Computed values

TiSi2(001) (C54, bare) vs. SiO2 (amorphous, 4.1 OH/nm²), initial uptake of tricarbonyl(trimethylenemethane)ruthenium with no inhibitor, p_precursor = 10 Pa
functional: transition-state theory on r2SCAN+rVV10 (no better than guessing on published processes)
remark: this method missed its lab check on sticking probabilities; first steps on ideal surfaces, not a film's selectivity; one patch of a glass that a learned potential made; the reference surface relaxed to a lower form; the slab has a lower form; this approach missed its lab check on selectivity; uptake on TiSi2(001) may be too high
log₁₀ of the uptake selectivity ratio, TiSi2(001) over SiO2, at 150 °C: 7.6